Calculated properties

Formula	Symmetry	System	Theory	Remark	Result
rhombohedral BaTiO₃	R3m	Hf replacing Ti (Hf_Ti)	r²SCAN	-	QTAIM charge of the Hf atom with the defect in the 0 charge state 2.65 e
Pca2_1 ZrO₂(111) ferroelectric capacitor with Si-terminated CoSi₂(111) electrodes under short-circuit boundary conditions	-	6 cation layers thick, fluorite-type CoSi₂ strained to match the film, abrupt interfaces, single domain, polarization relative to cubic fluorite	r2SCAN+rVV10	the same calculation in HSE06 missed its lab check	n-type Schottky barrier with polarisation pointing away from the interface 1.36 eV; electron SBH at the interface on the head side of the polarization vector 1.44 eV; hole barrier Φh at the interface with negative bound polarization charge 3.06 eV; hole barrier height for polarization directed toward the interface 2.98 eV
breaking of the Sn-O bond in a cluster model of SnO₂, Sn(OH)₃-OSn(OH)₃, on reaction with HCl in the aqueous phase	-	3 more waters included explicitly, 1 mol dm⁻³ etchant with its components already associated, metal first takes up the new ligand	r2SCAN-D4/SMD//B3LYP-D4	this method missed its lab check; the metal has fewer neighbors than in many solids, so may react far more easily than its film; the metal may hold too few waters; ωB97M-V's barriers on metals are below measured ones; forms with a further bridge, which can be much lower, were left out	activation free energy at 25 °C (largest rise from the reactants or any earlier minimum) 46.4 kJ mol⁻¹; log10 of the Eyring rate constant per bond (s⁻¹) at 25 °C and 1 M preassociated etchant 4.7
amorphous indium-gallium oxide (1:5 In:Ga)	-	O atom (neighbours Ga at 1.85 Å (which has 2 O), Ga at 1.88 Å (5 O), Ga at 1.93 Å (5 O); 3.0 Å from the defect) at an O vacancy holding one H (charge 0; as H on metal; the missing O was bonded to 3 Ga; nearest metals Ga at 1.8 Å, Ga at 2.1 Å, Ga at 2.3 Å, Ga at 3.2 Å and Ga at 3.3 Å)	HSE06 on r2SCAN geometries	a learned potential made the glass; it may ionize in a larger cell; this form is never the stable one in HSE06	s contribution to the local spin moment in the PAW sphere 0.008 electrons; p-orbital spin population in the atom's PAW sphere 0.048 electrons
Ir(100) with one Ir atom 1.8 Å below the surface replaced by Ag	-	-	rev-vdW-DF2	the real surface reconstructs, unlike this one	height h of Ag above the top atoms of the bare surface -1.89 Å; Δr(Ag) relative to the lattice site 0.06 Å; Ag–Ir nearest-neighbour distance 2.72 Å; Bader charge on Ag 0.18 e; max. host atom displacement 0.05 Å
bare Ru(0001) as against amorphous SiO₂ with 4.1 × 10¹⁴ OH/cm²	-	initial uptake of (1,3-cyclohexadiene)(p-cymene)ruthenium after the inhibitor aniline (100 Pa; a layer with a one-molecule gap in each cell wherever it stays), precursor supplied at 10 Pa	transition-state theory on optB88-vdW//r2SCAN+rVV10 (no better than guessing on published processes)	r2SCAN+rVV10 missed its lab check on sticking probabilities; first steps on ideal surfaces, not a film's selectivity; one patch of a glass that a learned potential made; the limits are for a further step that takes 1 s or no time; the slab has a lower form; this approach missed its lab check on selectivity; uptake on Ru(0001) may be too high; uptake on SiO2 may be too low	lower limit of log_10[R_uptake(Ru(0001))/R_uptake(SiO₂)] at 150 °C 0.0; lower limit of log_10[R_uptake(Ru(0001))/R_uptake(SiO₂)] at 250 °C 0.0; lower limit of log_10[R_uptake(Ru(0001))/R_uptake(SiO₂)] at 350 °C 0.4; upper limit of log10(R_Ru(0001)/R_SiO₂) for uptake at 150 °C 4.1; upper limit of log10(R_Ru(0001)/R_SiO₂) for uptake at 250 °C 7.2; upper limit of log10(R_Ru(0001)/R_SiO₂) for uptake at 350 °C 8.7
a-HfO₂ (6.7 OH/nm²)	-	inhibitor layer of ethanethiol (bound by EtSH + OH* → C2H5S* + H2O), grafting density 0.8 molecules/nm², 1.19 nm² simulation cell	r2SCAN+rVV10	one patch of a glass that a learned potential made	energy of the highest occupied electronic state of the slab with respect to the vacuum level -5.84 eV; slab CBM vs. vacuum -1.52 eV
aqueous cleavage of the Si-Si bond of SiH2(OH)-SiH2CH3 (a cluster model of carbon-doped silicon) by F⁻	-	3 extra explicit H2O, [etchant] = 1 M, associative pathway	PBE0-D3(BJ)/SMD//B3LYP-D4	this method missed its lab check; the change with temperature is unreliable	per-bond log10 TST rate (rate in s⁻¹) for 1 M etchant at T = 80 °C -1.6
the reaction SiF2I* → SiF2* + I* on Si-terminated tetragonal WSi2(112)	-	-	rev-vdW-DF2	the saddle has no imaginary mode on a rigid slab; the surface itself rearranges	dTS(Si-I), breaking bond 3.08 Å; transition-state net Bader charge of the adsorbate -0.47 e; zero-point energy contribution to the forward activation barrier -0.02 eV
cation-terminated In₀.₅Ga₀.₅As(001)/Al₂O₃ heterostructure	-	As atom (bonded to 2 Ga at 2.52 to 2.58 Å and 2 In at 2.59 to 2.63 Å; 2.0 Å into the In0.5Ga0.5As from the interface) in a stack	PBEsol ΔSCF on HSE06 geometries	atoms' shifts narrowly missed their lab check; one small model of the interface; the alloy is an ordered stand-in	As 3d binding energy shift relative to the average inside the In₀.₅Ga₀.₅As layer 0.11 eV; initial-state As 3d binding-energy shift with respect to the average line position in the In₀.₅Ga₀.₅As interior 0.07 eV; final-state contribution to the As 3d core-level shift relative to the mean line inside the In₀.₅Ga₀.₅As 0.04 eV
m-ZrO₂	-	C replacing O (C_O), Wyckoff position 4e, coordinated by 3 Zr and 1 O at an average distance of 2.21 Å	r²SCAN	this charge state isn't settled	μ_C in the PAW sphere at defect charge state q = +3 0.30 μB; μ_C in the PAW sphere at defect charge state q = +1 0.36 μB; μ_C in the PAW sphere at defect charge state q = -1 0.34 μB
ligand-exchange pathway from PtF₆ + AlH₃ to PtHF₅ + AlH₂F in the gas phase	-	-	ωB97X-D3(BJ)	a species has a lower, rearranged form	newly formed Pt–H bond distance in product 1 1.54 Å; Pt–H Mayer bond order in the first product (new bond) 0.87; Pt Hirshfeld charge (first product) 0.90 e
gas-phase dissociative electron attachment e⁻ + n-C4H10 → CH3CHCH2CH3 + H⁻	-	parent molecule: butane	ωB97M-V//ωB97X-D3(BJ)	not checked against measurements	thermodynamic threshold energy at 0 K 3.38 eV
GaN(101̄0) with each surface Ga terminated by one F and each surface N by one H	-	etch step *NH + HF(g) → F (on 1 Ga) + *NH-H (HF splitting its H-F bond), in-plane cell area of 0.99 nm²	RPBE//r2SCAN+rVV10	not checked against measurements	adsorption energy E_ads before reaction (negative = exothermic) -0.20 eV; energy change on forming the product from the separated reactants 1.40 eV
reaction [IrCl₂(H₂O)₄]⁺ + Cl⁻ ⇌ [IrCl₃(H₂O)₃] + H₂O in aqueous solution	-	-	ωB97M-V/C-PCM//B3LYP-D4 with no outer waters	the same calculation in ωB97M-V/SMD missed its lab check	lg K for complex formation at 25 °C 11.9
diamond cubic Si	Fd3̄m	Rh on a lattice site (Rh_Si), charge 0, spin 1/2, about C3v symmetry, nucleus: Si with 4 Si at 2.35 to 2.36 Å, 3.79 Å from the atom with the most spin, mean of 3 alike	HSE06	sensitive to the k-mesh	N↑ − N↓ in the atom's Voronoi cell 0.027 electrons; atomic s spin population ρs (PAW sphere) 0.003 electrons; p-orbital spin population in the atom's PAW sphere 0.010 electrons; atomic d spin population ρd (PAW sphere) 0.001 electrons
decomposition CH₃N* → CH₃* + N* over Al-terminated γ-TiAl(110)	-	-	harmonic transition-state theory on optB88-vdW//rev-vdW-DF2	the same calculation in rev-vdW-DF2 missed its lab check on barriers; a lower minimum than the products' lies just after the saddle	log10 of the backward rate constant in site⁻¹ s⁻¹ at 300 °C and unit coverages -3.0
polar orthorhombic (Pca21) HfO2 with Cr on 6.25% of the cation sites and compensating vacancies on 1.56% of the O sites	-	stress-free, one quasi-random Hf30Cr2O63 cell	r2SCAN+rVV10	not checked against measurements	ε∞ (mean) 4.78
zinc-blende BP	-	Y replacing B (Y_B)	r2SCAN with HSE06 band edges	less sure for a partly filled d or f shell	E(+1/0) - E_VBM 0.95 eV; E_CBM - E(+1/0) 1.01 eV
a-In–Ga–Zn–O with cation ratio In:Ga:Zn = 1:4:1	-	O atom (bonded to 1 In and 3 Ga; to 1 In and 2 Ga without the defect; 3.01 Å from the defect) at an O vacancy holding one H (charge +1; as H on metal; the missing O was bonded to 3 Ga; nearest metals Ga at 1.8 Å, Ga at 2.3 Å, Ga at 2.8 Å, Ga at 3.0 Å and Ga at 3.1 Å)	LAK on r2SCAN geometries	such values missed their lab check; a learned potential made the glass	oxygen-17 quadrupolar coupling C_Q 4.71 MHz
elementary step *NO → *N + *O on the Ni/Si-terminated (111) surface of NiSi	-	-	optB88-vdW//rev-vdW-DF2	the same calculation in rev-vdW-DF2 missed its lab check	ETS − EIS, with the adsorbed reactant as initial state 0.11 eV
dissociation of C₆H₉NO₆ into H⁺ and C₆H₈NO₆⁻ in aqueous solution	-	ligand, in any protonation state: nitrilotriacetate	r2SCAN-D4/SMD//B3LYP-D4 with no outer waters and a literature proton hydration energy	the same calculation in ωB97M-V/SMD missed its lab check; the method's mean absolute error on like measurements is 3.4 log units	acidity constant pK_a at 25 °C 2.4
Mg-doped wurtzite ZnO with Mg on 66.7% of cation sites	-	film orientation (0001), -1% biaxial strain, Mg₃₂Zn₁₆O₄₈ simulation cell, one quasi-random structure	PBEsol	the same calculation in HSE06 missed its lab check	calculated electronic band gap (counting any defect levels) 2.33 eV
pre-reaction adduct for gas-phase formation of MoO(OH)Cl₃ and SiCl(OSiH₃)₃ from MoOCl₄ and Si(OH)(OSiH₃)₃	-	singlet; second reactant: a molecular model of a lone silanol; surface modeled: silica	PBE0-D3(BJ)//ωB97X-D3(BJ)	not checked against measurements	relative enthalpy at 298 K (vs. separated reactants) -66.5 kJ mol⁻¹